First-principles data

formula; space group; system; theory; result
(001)-oriented tetragonal CsReO4 surface; I41/amd, tetragonal; 7.3 Å slab; r²SCAN; surface energy per unit area 0.14 J/m2
Y2Rh2Zn; Immm; (010) surface, 11.6 Å film; r²SCAN; "average nearest-neighbor distance ⟨d_NN⟩ 2.630 Å; film thickness measured between the outermost atomic centers 10.88 Å; minimum distance between any two atoms 2.437 Å"